crystal  system  method  remark  smallest-magnitude principal value of the ⁶⁹Ga hyperfine tensor [MHz]  gallium-69 hyperfine parameter along the principal axis of second-strongest coupling [MHz]  ⁶⁹Ga A-tensor eigenvalue of largest magnitude [MHz]
GaN  B substituting for Ga paired with a native N interstitial, charge 0, spin 1/2, about Cs symmetry, nucleus: Ga with 4 N at 1.94 to 1.97 Å, 4.28 Å from the atom with the most spin, mean of 2 alike  hybrid DFT (HSE06)  the isotropic part lacks core polarization  11.9  12.1  16.5